crystal	symmetry	theory	R(450 nm) [%]	R(550 nm) [%]	R(633 nm) [%]	R(650 nm) [%]
cubic Ni4Sb4Sr3	No. 217	r²SCAN	37	44	42	43
rhombohedral InNZr2	No. 166	r²SCAN	54	56	57	57
tetragonal Ag6AuSb	No. 123	r²SCAN	55	72	77	77
Sb3Te2S2	C2/m	r²SCAN+rVV10	61	54	59	59
tetragonal Cu2MgSbSe4	No. 121	r²SCAN+rVV10	31	31	30	29
orthorhombic Au6YZn6	No. 71	r²SCAN	67	71	71	71
tetragonal BaInPd2Sn	No. 129	r²SCAN	37	67	65	64
monoclinic Al3CuHf2	No. 8	r²SCAN	47	49	49	49
tetragonal NPtTaV2	No. 123	r²SCAN	54	55	53	53
orthorhombic SrZn3	No. 62	r²SCAN	61	66	69	70
orthorhombic NiPd3Sb2	No. 72	r²SCAN	43	51	59	60
hexagonal Ge2IrLa3Sn3	No. 189	r²SCAN	52	53	47	47
hexagonal ordered Ba0.5Sr0.5Sn3	No. 187	r²SCAN	63	61	64	64
LaZr2Zn	P4mm	r²SCAN	58	61	65	65
orthorhombic Rh2SrZn3	No. 63	r²SCAN	47	55	57	57
orthorhombic MoN2Y	No. 62	r²SCAN	40	37	37	37
tetragonal CrGeHf	No. 139	r²SCAN	46	49	54	54
Ba2AgAu3	Fmmm	r²SCAN	40	49	51	51
tetragonal MgRh2W	No. 123	r²SCAN	57	58	59	59
orthorhombic B2GaNi6	No. 71	r²SCAN	54	61	62	61
Zr4AuZn	P4/mmm	r²SCAN	59	56	56	57
Pd2AgGa8	C2/m	r²SCAN	73	72	73	73
Ag4Al7	C2/m	r²SCAN	78	79	79	79
tetragonal FeHoSi	No. 129	r²SCAN	40	41	48	49